Computed values

diamond cubic silicon (space group Fd-3m, no. 227), substitutional Ge dopant next to a substitutional Te dopant, charge +1, spin 1/2, about C3v symmetry, nucleus: Si with 4 Si at 2.35 to 2.36 Å, 3.61 Å from the atom with the most spin, mean of 3 alike | r2SCAN on HSE06 geometries (remark: probably depends on the cell's size; sensitive to the k-mesh) | integrated spin magnetization in the atom's Voronoi volume 0.008 electrons
amorphous InGaZnO4 cooled from the melt at 3 K/ps, Zn atom (bonded to 4 O; 3.39 Å from the defect) at an O vacancy with one H 2.2 Å away (charge -1; as H on metal; the missing O was bonded to 1 In, 1 Ga and 2 Zn; the metals nearest to the vacant site are Ga at 1.7 Å, Zn at 1.8 Å, Zn at 2.3 Å, In at 2.4 Å and Zn at 2.9 Å) | r2SCAN (remark: such values missed their lab check; a learned potential made the glass; metals trap two of the electrons, and in HSE06 such forms are almost never as stable as charge +1) | ⁶⁷Zn quadrupolar coupling constant C_Q -24.6 MHz | EFG asymmetry parameter η 0.69
amorphous gallium zinc oxide with an atomic Ga:Zn ratio of 1:1, O atom (bonded to 2 Ga and 1 Zn; 3.75 Å from the defect) at an O vacancy with one H 2.2 Å away (charge -1; as H on metal; the missing O was bonded to 1 Ga and 3 Zn; the metals nearest to the vacant site are Zn at 1.5 Å, Zn at 1.9 Å, Zn at 2.1 Å, Ga at 2.3 Å and Ga at 3.4 Å) | LAK on r2SCAN geometries (remark: such values missed their lab check; a learned potential made the glass; the structure isn't a minimum in HSE06; metals trap two of the electrons) | ¹⁷O quadrupole coupling C_Q (eQV_zz/h) 5.28 MHz
cubic Sc2O3 (space group Ia-3), vacancy of O next to interstitial H, charge 0, C1 symmetry, local vibrational mode: the highest of 2 | r2SCAN (remark: the H fills the vacancy) | fractional contribution of the defect's hydrogen atom to the kinetic energy of the mode 0.99 | displacement angle θ relative to ⟨110⟩ (defect H) 14 °
the aqueous cleavage of the Ga-N bond of GaF2(H2O)-NHGa(OH)2(H2O) (a cluster model of GaN) by HF2⁻, 3 further explicit waters, etchant at 1 mol/L, a path on which the metal first binds the new group | ωB97M-V/C-PCM//B3LYP-D4 (remark: this method missed its lab check; includes the metal's uptake of water; the metal may hold too few waters; forms with a further bridge, which can be much lower, were left out) | ΔG(separated reactants → reactant complex) at 25 °C -5.8 kJ/mol | free energy of the Ga–F bond-forming transition state TS1 relative to the isolated reactants at 25 °C 22.9 kJ/mol | relative Gibbs energy of intermediate 1 (bond intact, new group other than H2O on the metal center, 25 °C, separated reactants = 0) -36.0 kJ/mol | Gibbs free energy change ΔG on going from the separated reactants to the second TS (Ga–F bond formation) at 25 °C 5.8 kJ/mol | G_rel of intermediate 2 after coordination of a new non-water ligand to the metal and before bond cleavage (25 °C, reference: separated reactants) -43.2 kJ/mol | relative Gibbs energy of the post-reaction complex (25 °C, separated reactants as zero) -43.9 kJ/mol
reaction WO2Cl2(g) + 1/4 (CH3)3CNH2(g) → W(s) + CO2(g) + 2 HCl(g) + 1/4 NH3(g) | RPBE//rev-vdW-DF2 (remark: this method missed its lab check, putting depositions too far uphill) | electronic reaction energy ΔEr 2.18 eV | free energy change of the reaction at 200 °C, 1 bar of each gas 0.80 eV | free energy change of the reaction at 300 °C, 1 bar of each gas 0.55 eV | free energy change of the reaction at 400 °C, 1 bar of each gas 0.30 eV
amorphous Si2N2O terminated with 1.7 NH2, 3.4 OH and 3.4 NH groups per nm², etch step (*NH)2(*O)Si(OH) + HF(g) + H2O(g) → (*NH)2(*O)SiF + H2O(g) + H2O(g) (HF replacing OH, with H2O as the proton's relay), at the Si that starts bonded to O at 1.62, O at 1.66, N at 1.70 and N at 1.73 Å, whose 1.62 Å bond breaks, 1.18 nm² cell | rev-vdW-DF2//r2SCAN+rVV10 (remark: not checked against measurements; its edge-sharing tetrahedra may be unusually reactive; one patch of a glass that a learned potential made; one site of one small amorphous model; the surface is metastable, as it has a lower form) | net energy change from isolated reactants to isolated products -0.25 eV | final-state energy relative to the separated reactants (products still adsorbed) -0.97 eV | product desorption energy (total for both gas molecules) 0.73 eV
vanadium aluminum carbide (space group P63/mmc, no. 194), vacancy-mediated Nb diffusion, on Al's site, paired with a vacancy of Al | RPBE on r2SCAN geometries (remark: not checked against measurements; activation energies built on it missed their lab check) | migration barrier within the (001) plane 1.05 eV | highest saddle-point energy for solute jumps, relative to the most stable solute–vacancy pair 1.05 eV
diamond (carbon), substitutional Ge dopant next to a C self-interstitial, charge -2, Cs symmetry, local vibrational mode: the 4th highest of 5 found about its light atoms, mostly of atoms other than the defect's C | r2SCAN (remark: the defect has a further local mode, which wasn't calculated) | harmonic vibrational frequency 1470 cm⁻¹
interstitial H near the interface of SiO2 on Si(001) (model 2), 1.4 Å into the Si from interface 1, bonded to 2 Si at charge +1, bonded to 1 Si at charge -1 | HISS (remark: one site in one model; includes a wider rearrangement of the stack; the same calculation in HSE06 missed its lab check) | (+1/0) charge transition level above the Si VBM 0.65 eV | (0/-1) charge transition level above the Si VBM 1.23 eV
(CH3)2NNH2 adsorbed on Ir(111) precovered with 1.9 (MeCp) per nm², 1.61 nm² cell | RPBE//rev-vdW-DF2 (remark: the same calculation in rev-vdW-DF2 missed its lab check on clean surfaces) | adsorbate binding energy (negative = attractive) 0.01 eV
antiparallel bilayer of Bi2SeTe2 in AbCaB CbAcB stacking, sites lettered from the bottom, anions in capitals | HSE06 on r2SCAN+rVV10 geometries (remark: not checked against measurements) | calculated Eg 1.1 eV
tantalum nitride (space group P-62m, no. 189), ε-phase structure, in shear on (01-10) along [0001], other stresses relaxed | PBEsol (remark: not checked against measurements; in r2SCAN an instability sets in before the peak) | engineering shear strain at peak shear stress 24.5 %
In2O3 (amorphous), reaction In-O + NH3 → In-NH2 + H-O of one molecule with one In-O bond, at one 2.1 Å bond picked for a low transition state, with the attacked In bonded to 5 O, and the leaving O to 4 In at angles of 109°, 122° and 123° to the bond | r2SCAN on r2SCAN+rVV10 geometries (remark: barely checked against measurements; a learned potential made the glass; other bonds change too; probably about 0.2 eV too low, to judge by coupled cluster on molecules; the search is unsure in glasses with a metal; includes the molecule's move from another atom, where it may react more easily; leaves out any barrier to the bond's final parting) | ΔE‡ relative to the molecule's lowest minimum beside the bond 0.18 eV
an SnS-type monolayer of GeS, at +2% strain along the zigzag axis with the other axis held, in a form that is relaxed from a start with the two planes slid opposite ways, and the metals close together between the chalcogens, on the polar form's lattice | r2SCAN+rVV10 (remark: not checked against measurements) | relative energy E_rel with the polar configuration as reference 26.27 meV per 4-atom cell
HI adsorbed on Al-terminated Al3Ti(110) precovered with 6.4 I per nm², 1.4 nm² cell | r2SCAN+rVV10//rev-vdW-DF2 (remark: the same calculation in rev-vdW-DF2 missed its lab check on clean surfaces; the layer has a lower arrangement that the search missed) | adsorbate binding energy (negative = attractive) -0.30 eV